{"formula": "bare Ru(0001) vs. methylated amorphous SiO2 standing in for SiOCH, σ(Si-CH3) = 2.8 nm⁻², σ(OH) = 1.4 nm⁻²", "case": "initial uptake of RuO4 after the inhibitor 3-hexyne (100 Pa; a full layer wherever it stays), precursor at 10 Pa", "xc": "transition-state theory on rev-vdW-DF2//r2SCAN+rVV10 (no better than guessing on published processes)", "remark": "this method missed its lab check on sticking probabilities; first steps on ideal surfaces, not a film's selectivity; one patch of a glass that a learned potential made; the slab may have a lower form; this approach missed its lab check on selectivity; uptake on Ru(0001) is rough; uptake on SiOCH may be too low", "log10 of the uptake rate on Ru(0001) over that on SiOCH (150 °C)": 13.7, "log10 of the uptake rate on Ru(0001) over that on SiOCH (250 °C)": 11.9, "log10 of the uptake rate on Ru(0001) over that on SiOCH (350 °C)": 10.4}